Computed values

compound	symmetry	functional	result
LiHoSe2	R-3m	r2SCAN meta-GGA	shear modulus G 28 GPa; modulus of elasticity 70 GPa
Ba4Ag3In	Pmm2	r2SCAN meta-GGA	cell volume per atom 37.6 Å³/atom